First-principles data

We ran DFT-r2SCAN on C15 CaPt2 (#227) and found that its lowest optical phonon at the zone centre (negative if imaginary) is 71.29 cm⁻¹.
When BaAg2MnSe4 (I222) (on the lattice of BaAg2MnS4) is calculated with DFT-PBEsol, the density of states within about 0.2 eV of the Fermi level is 0.305 states/eV per atom, the spin polarisation near the Fermi level is 67.68 % and the largest spin moment on one atom is 2.996 μB.
We ran DD-r2SCANH on ordered Ca2Sn0.5Ge0.5Se3 (#12) and found that its computed smallest direct gap is 2.069 eV.
We ran DFT-PBEsol on GdZrSb (I4/mmm) and found that its density of states within about 0.2 eV of the Fermi level is 0.992 states/eV per atom, its spin polarisation near the Fermi level is -26.50 % and its largest spin moment on one atom is 6.920 μB.
When V2RhNi (#123) is calculated with DFT-r2SCAN, the volume is 13 Å³/atom.
We ran GW (G0W0@r2SCAN) on C2H4N2S2 (#14) (at 2 GPa) and found that its computed band gap is 3.9 eV.
When LiZrRhSn (#216) is calculated with DFT-r2SCAN (remark: doubtful), the hole mass (harmonic mean over directions) is 0.906 m_e.
When Cd6S5Te (#146) is calculated with DFT-r2SCAN, the computed band gap is 1.4 eV.
When W4C3 (R-3m) is calculated with r2SCAN+SOC, the volume is 11 Å³/atom.
We ran DFT-PBEsol on B6As5Sb (#8) (-1% biaxial strain in the (001) plane) and found that its computed smallest direct gap is 1.061 eV.
We ran DFT-PBEsol on InBr2I (#194) (remark: doubtful: two programs disagree under PBEsol) and found that its volume is 45 Å³/atom.
We ran DFT-HSE06 on YNb2Al4 (I4/mmm) and found that its formation energy is -0.5 eV/atom.
When PtZn7 (#225) (+0.5% biaxial strain in the (110) plane) is calculated with DFT-r2SCAN, the density of states within about 0.2 eV of the Fermi level is 0.218 states/eV per atom.
We ran PET-OMat-S (machine-learned potential) on GeSi4C (Imm2) (+1.6% uniaxial strain along [010]) and found that its energy relative to the unstrained cell is 2.506 meV/atom and its uniaxial stress, positive in tension is 2.952 GPa.
When Fe2PdAlC (#123) is calculated with DFT-r2SCAN (remark: doubtful), the lowest optical phonon at the zone centre (negative if imaginary) is 53.38 cm⁻¹.
We ran MACE-MPA-0 (machine-learned potential) on Ti3NbAl8 (#8) (+2% uniaxial strain along [010]) and found that its volume is 16 Å³/atom.
When Pt3AgCu4In4 (#156) is calculated with SG4, the volume is 16 Å³/atom.
When AuCu5Sn6 (P-3m1) is calculated with DFT-PBEsol, the formation energy is -0.1 eV/atom.
We ran DFT-HSE06 on Zr2InB (R-3m) (remark: doubtful: it includes the strain energy of another functional's geometry) and found that its formation energy is -0.5 eV/atom.
We ran LAK on KNaCdSnS4 (#82) (+1.5% shear strain between [100] and [001]) and found that its electron effective mass is 0.32 m_e.
When tetragonal Zn3P2 (at 10 GPa) is calculated with DFT-r2SCAN, the electron effective mass is 0.29 m_e.
We ran DFT-HSE06 on Heusler VCo2Si and found that its magnetic moment is 0.8 μB/atom.
When hexagonal VSi2 (-0.5% biaxial strain in the (11-20) plane) is calculated with MS-B86bl, the density of states within about 0.2 eV of the Fermi level is 0.551 states/eV per atom, the energy relative to the unstrained cell is 0.910 meV/atom and the mean in-plane stress, positive in tension is -2.507 GPa.
When C14H10N4S4 (#12) is calculated with DFT-r2SCAN, the density of states within about 0.4 eV of the Fermi level is 0.171 states/eV per atom.